delafossite RhCuO2 by r2SCAN → lattice contribution to the thermal conductivity at 300 K, maximized over direction (Boltzmann equation, r2SCAN functional) 77.95 W/(m K)
TiMnLiO4 [P4322, no. 95] by derived from displacements and Berry phases for the dielectric response (r²SCAN) → lowest polar phonon frequency 99 1/cm
Sc10In3Te3 [P-62m] by r²SCAN+rVV10 → ΔH_f -0.76 eV per atom
Y6C2N [C2/m, no. 12] by r2SCAN → maximum local magnetic moment 0.04 Bohr magnetons, magnetization 0.05 T, magnitude of the spin polarization at the Fermi level 8 %
KBi5S8 [Cm] by r²SCAN+rVV10 → ΔH_f -0.54 eV per atom
Ag3Se4Cl [C2] by HSEsol → cell volume per atom 24.8 Å3/atom
LiNbO3-type magnesium metastannate by ensemble Monte Carlo (on r²SCAN's valleys corrected by HSE06) → electron drift velocity reduction from E_peak to 2E_peak 28 %, peak electron drift velocity 2.39 10⁷ cm/s, E-field to attain 90% of max. electron velocity 400 kV/cm, μ_e along the field (Monte Carlo) 260 cm2/V·s, electric field at peak electron drift velocity 550 kV/cm, average electron energy at 300 kV/cm 0.111 eV
β-molybdenum disilicide [P6222, no. 180], (11-21) surface plane by r2SCAN → WF 4.46 eV [experiment: MoSi2 (I4/mmm): work function = 4.73 eV]
Tc5Si3 [I4/mcm, no. 140] by r2SCAN → degree of current spin polarization (negative when minority-spin dominated) 0.00 %, minimum plasma energy ħω_p over all directions 2.47 eV, maximum plasma frequency over all directions 3.67 eV, ρ_0λ 14.5 10⁻¹⁶ Ω m², resistivity times electron mean free path along the axis where the product is smallest 10.3 10⁻¹⁶ Ω m², ρ × λ (worst-case axis) 18.4 10⁻¹⁶ Ω m²
Pb3Y5 [P63/mcm, no. 193], (10-10) surface plane by r2SCAN → surface energy per unit area 1.09 J/m²
CuInSnSe4 [I-4], (101) surface by r²SCAN+rVV10 (remark: may be polar) → surface energy per unit area 0.59 J/m²
B20 RuGe [P213, no. 198] by Boltzmann equation in r²SCAN → wave-like tunneling fraction of the lattice thermal conductivity at 300 K from the Boltzmann transport equation with r2SCAN 1.71 %, max/min LTC anisotropy at 300 K (DFT-r2SCAN + BTE) 1.00, r2SCAN BTE phonon thermal conductivity κ_ph in the direction of poorest heat conduction at 300 K 8.95 W/(m K), average phonon linewidth-to-frequency ratio at 300 K from the Boltzmann transport equation with r2SCAN 0.71 %, mean phonon thermal conductivity at 300 K calculated with the r2SCAN functional 8.95 W/(m K)
Al4CdSb4S [R3m, no. 160] by r2SCAN → lattice contribution to the thermal conductivity at 300 K, maximized over direction (Boltzmann equation, r2SCAN functional) 14.77 W/(m K)
Mn2B3 [Cmcm, no. 63] by r2SCAN → mass per unit volume 5.79 g/cm3, energy above the convex hull of competing phases 36 meV per atom, crystal binding energy relative to isolated atoms 5.36 eV per atom, N(E_F) 0.43 per eV per atom
Cr4Ga2CN [P-3m1] by r2SCAN → net magnetic moment μ 0.00 μB/atom
Sr2SbCl [R-3m, no. 166], (10-17) surface plane by r2SCAN → surface energy per unit area 0.35 J/m²
SnNi2Y2 [Immm, no. 71], (011) surface plane, spin polarization neglected by r²SCAN+rVV10 → surface energy per unit area 1.55 J/m²
InZr4C3 [P63/mmc, no. 194], (0001) surface plane by r2SCAN → surface energy per unit area 1.75 J/m²
Nb5Al2C3 [R-3m] by r²SCAN+rVV10, with independent particles → imaginary part of the film's refractive index at 193 nm 2.44, refractive index n of the film at 193 nm 2.06
IrGaSr2O6 [C2/m, no. 12] by r2SCAN → mass per unit volume 7.43 g/cm3, energy above the convex hull of competing phases 17 meV per atom, crystal binding energy relative to isolated atoms 5.20 eV per atom, N(E_F) 0.28 per eV per atom
germanium [P43212, no. 96], (101) surface plane by r2SCAN → surface energy per unit area 0.78 J/m² [experiment: Ge (Fd-3m): surface energy = 1.06 J/m² ({111} implied)]
SrSi2 [P-3m1] by r²SCAN, from the Fermi surface → average plasma frequency 2.99 eV
Nb2Hg2O7 pyrochlore by HSE06 → calculated band-gap energy 2.05 eV [experiment: band gap = 1.8 eV]
NbTmSr2O6 [Imm2, no. 44], (100) surface plane by r2SCAN (remark: 4f levels left out) → ionization energy 5.65 eV